Compound  Case  Method  Remark  Result
clean monoclinic HfO2(001)  ordered monolayer of the phosphonic acid C11H25O3P (R-PO(OH)2 → RPO3H* + H*, R = undecyl, H* on a surface anion), grafting density 3.79 molecules/nm², 1 per simulation cell  rev-vdW-DF2  this kind of calculation missed its lab check; such changes were mostly too negative; includes a rearrangement of the surface  work function shift ΔΦ on coating (vacuum-level step, excluding band bending) -1.50 eV
bare Ru(0001)  ordered monolayer of the carboxylic acid C7H6O2 (R-COOH → RCOO* + ½ H2, R = phenyl), 3.17 molecules per nm², 1 per cell  BEEF-vdW on rev-vdW-DF2 geometries  this kind of calculation missed its lab check; such changes were mostly too negative  work function change upon coating -1.45 eV
bare Mo(110)  ordered monolayer of the thiol C2H6S (R-SH → RS* + ½ H2, R = ethyl), 3.58 molecules per nm², 1 per cell  r2SCAN+rVV10 on rev-vdW-DF2 geometries  this kind of calculation missed its lab check; such changes were mostly too negative  work function change upon coating -1.79 eV
clean Cu(100)  ordered monolayer of the alkyne C14H26 (R-C≡CH → RCC* + ½ H2, R = dodecyl), grafting density 4.51 molecules/nm², 2 per simulation cell  rev-vdW-DF2  this kind of calculation missed its lab check; such changes were mostly too negative  work function change upon coating -1.74 eV